First-principles data

TiZr2HfN4(11-20) slab (P-6m2, No. 187), film thickness 4.6 Å / EV93 / workfunction 3.2 eV
NiTi (P21/m), (001) surface, 4.6 Å film / PBEsol / workfunction 3.9 eV
Ta4WC5, (100) film, about 14 Å thick ({211} on the underlying cubic axes), with V for the outermost Ta / PBEsol / workfunction 4.5 eV
In2Sc4O(001) slab (I4/mmm, No. 139), film thickness 15.1 Å / PBEsol / workfunction 3.6 eV
Pb3Ba(0001) slab (R-3m, No. 166), film thickness 14.3 Å / PBEsol / workfunction 3.2 eV
Nb2W4Mo3 (P-3m1), (0001) surface, 8.2 Å film / PBEsol / workfunction 4.2 eV
Sr2Pt2Pd2P3 (I-4m2), (100) surface, 8.3 Å film / r2SCAN+D3(BJ)-ATM / workfunction 3.9 eV
AuSn(110) slab (Pm-3m, No. 221), film thickness 14.8 Å / MS0 / workfunction 4.4 eV
NiRu4Zr5(101) slab (P4/mmm, No. 123), film thickness 9.5 Å / HISS / workfunction 3.6 eV
Ag2BaGe2(100) slab (I4/mmm, No. 139), film thickness 9.1 Å / optPBE-vdW / workfunction 3.8 eV
La2AsSe(001) slab (I41/amd, No. 141), film thickness 12.1 Å / r2SCAN+SOC (remark: doubtful) / workfunction 2.6 eV
Pd4WV(101) slab (P4/mmm, No. 123), film thickness 10.6 Å / LDA / workfunction 4.7 eV
ZnSc3N(10-10) slab (R-3c, No. 167), film thickness 7.1 Å / PBEsol / workfunction 3.2 eV
Ta3Mo4 (R-3m), (0001) surface, 13.0 Å film / r2SCAN / workfunction 3.9 eV
Nb2TiSi6(001) slab (C222, No. 21), film thickness 13.1 Å / r2SCAN+SOC / workfunction 4.0 eV
GaFe3Ta2(10-10) slab (P63/mmc, No. 194), film thickness 4.2 Å / HSE06 (remark: doubtful) / workfunction 4.2 eV
Hf2BN(001) slab (Cmcm, No. 63), film thickness 9.5 Å / r2SCAN / workfunction 3.6 eV
ZnNiBe6(11-20) slab (R-3m, No. 166), film thickness 7.3 Å / HSE06 / workfunction 5.0 eV
Sb6STe8, neutral S_Sb center (site 3 of 3) in a sheet, periodic cell with 30 atoms / r2SCAN (remark: doubtful) / workfunction 5.3 eV
rutile chromium dioxide(100) slab, film thickness 4.4 Å / r2SCAN / workfunction 6.3 eV
Tm (thulium), (001)-oriented film, approx. thickness 8 Å, La instead of the outermost Tm / PBEsol+U / workfunction 2.9 eV
CuIrS2 (R-3m), (11-20) surface, 3.6 Å film / r2SCAN / workfunction 4.9 eV
Pd2LaCaAs2(11-20) slab (P-3m1, No. 164), film thickness 8.6 Å / HSE06 / workfunction 4.3 eV
NiCoFe3(11-20) slab (R3m, No. 160), film thickness 4.9 Å / PBEsol (remark: not the ground state) / workfunction 4.3 eV
AlCu, (010) film, about 8 Å thick (on the ordered crystal's own axes), with Sn for the outermost Al / MS0 / workfunction 4.1 eV
TbNiAl2 (Cmcm), (001) surface, 6.8 Å film / PBEsol / workfunction 3.9 eV
Ba6Sr2Pd (Fm-3m), (111) surface, 21.6 Å film / HISS (remark: doubtful) / workfunction 2.3 eV
NbZr2HfS8 (C2/m, No. 12), 2D sheet, layer number N = 1 / r2SCAN+D3(BJ) / workfunction 5.5 eV
MnS5F (P1, No. 1), 2D sheet, layer number N = 1 / rVV10 (remark: doubtful) / workfunction 5.6 eV
BaYPd2Ga2 (P-3m1), (11-20) surface, 6.8 Å film / r2SCAN / workfunction 3.2 eV
Cu3YSr2O6(101) slab (P4/mmm, No. 123), film thickness 3.6 Å / r2SCAN / workfunction 4.3 eV
NbYN2(11-20) slab (P63/mmc, No. 194), film thickness 4.7 Å / r2SCAN / workfunction 3.1 eV